Calculations on Ta3WIr4 (space group Pmmm) with HISS yield an average DOS within approximately ±0.4 eV of the Fermi level of 0.429 states/eV per atom.
Calculations on a ScAu5(10-10) slab (space group P-62m) (thickness t = 8.6 Å) with HSE06 yield a theoretical VBM–CBM gap of 0.00 eV.
Calculations on Ba3SrTa2O9 (space group P-3m1) with r²SCAN yield an incompressibility of 109 GPa.
Calculations on Rb2HOCl (space group P21/m) with r²SCAN yield a volume of 24.1 A^3/atom.